compound & space group & system & functional & formation enthalpy [eV] \\
\hline
KLaTi2O6 & P4/mmm & neutral O-site vacancy (site 3 of 3), 40-atom cell, from the pure elements & LDA & 6.22 \\